Crystal  Space group  observed  Functional  E_form [eV atom⁻¹]
Mg2ZnTe3  Cc  -  HSE06  -0.9
CoPSe  Pbca  -  r2SCAN+rVV10  -0.5
Ti6Zn7  R-3m  -  r²SCAN  -0.3
BiGa2Se4  P4/nnc  -  r2SCAN+rVV10  -0.6
Ca8CoMn8Si7O32  Cm  -  HSE06  -2.7
TiNbB2  Amm2  -  r²SCAN  -0.9
CuAs2O6  C2/m  -  r²SCAN  -1.2
Ca2CrO4  Pna21  -  r2SCAN+U  -2.8
AgBiCl4  P2/c  -  r²SCAN  -1.0
SrAl2Te4  I422  -  r²SCAN  -1.0
CaSb4O8  P-1  -  r²SCAN  -1.5
Ca3AlAs3  Pnma  -  r2SCAN+rVV10  -1.3
CaC2-type barium peroxide  -  formation enthalpy -151 kcal/mol, or -2.183 eV/atom  r2SCAN+rVV10  -2.2
ZrAl8C7  R-3m  -  r²SCAN  -0.3
Cu4Zn3Ga2  R-3m  -  r²SCAN  -0.1
oxygen difluoride  Pnma  -  r2SCAN+rVV10  0.0
TbO(NO3)  P-421m  -  r2SCAN+rVV10  -1.8
SrSm2S2F4  I4/mmm  -  r2SCAN+rVV10  -3.7
phi-AgIn2  -  -  r2SCAN+rVV10  0.0
K2Zn4Mn2Si4O15  Imm2  -  HSE06  -2.3
LiY12Co6  Im-3  -  r²SCAN  0.0
TiWB  C2/m  -  r²SCAN  -0.5
Y5Co2B6  R-3m  -  r2SCAN+rVV10  -0.5
Ti3Nb2B6  Cmmm  -  PBEsol  -0.9
KSr3Sn11ReO16  P1  -  r²SCAN  -1.7
Ti2NbC2  C2/m  -  r²SCAN  -0.8
Mg2HgSe3  Cmc21  -  r2SCAN+rVV10  -1.0
monoclinic RbTaO3  C2/m  -  r²SCAN  -2.9
Gd3GaO  Pnma  -  r²SCAN  -1.5
CeIr2B  P6222  -  r²SCAN  -0.7
ordered Hf0.75Zr0.25N  P63/mmc  -  SCAN  -1.9
TcFe8  Fmmm  -  r²SCAN  0.0